Calculated properties

PET-MAD-S 1.6 (machine-learned potential) run on Mg2Ta2O7 [C2/m, #12], under uniaxial strain of -0.5% in the [100] direction finished: E_strained − E_unstrained = 0.166 meV per atom, uniaxial stress (tension positive) = -0.788 GPa
CHGNet 0.3.0 (machine-learned potential) run on Pb3SnTe4 [C2/m, #12], +1% biaxial strain parallel to (001) finished: E_strained − E_unstrained = 0.499 meV per atom, direction-averaged in-plane stress σip (positive for tension) = 0.206 GPa
SevenNet-l3i5 (machine-learned potential) run on YGeTaO6 [P312, #149], -3% biaxial strain parallel to (0001) finished: E_strained − E_unstrained = 22.60 meV per atom, direction-averaged in-plane stress σip (positive for tension) = -9.726 GPa
MACE-MPA-0 (machine-learned potential) run on HfAu5Zn4 [P4/mmm, #123], biaxially strained by +2% in the (001) plane, cell otherwise fixed finished: E_strained − E_unstrained = 9.462 meV per atom, direction-averaged in-plane stress σip (positive for tension) = 4.214 GPa
MACE-MPA-0 (machine-learned potential) run on YScTaNbO8 [P2, #3], under uniaxial strain of +3% in the [100] direction finished: E_strained − E_unstrained = 5.481 meV per atom, uniaxial stress (tension positive) = 4.867 GPa
MACE-MPA-0 (machine-learned potential) run on Ca2Pd2Zn [Immm, #71], sheared by +3.6% between the [010] and [100] axes finished: E_strained − E_unstrained = 2.992 meV per atom, stress in shear = 1.221 GPa
PBEsol run on R-Nb2O5, under uniaxial strain of +2.4% in the [001] direction finished: E_strained − E_unstrained = 4.398 meV per atom, uniaxial stress (tension positive) = 4.043 GPa
r2SCAN run on In5BAs6 [Pm, #6], +1% biaxial strain parallel to (001) finished: E_strained − E_unstrained = 1.912 meV per atom, direction-averaged in-plane stress σip (positive for tension) = 1.226 GPa